With r2SCAN, we obtain for SrPt2Ga (space group R-3m, rhombohedral) (remark: metallic, and in good metals electrons carry most of the heat) a B/G of 2.29, a longitudinal sound velocity vL of 4.01 km/s, a transverse wave speed cT of 2.11 km/s, a vm of 2.36 km/s, a T_Debye of 262 K and a minimum lattice thermal conductivity κ_min of 0.64 W/(m·K).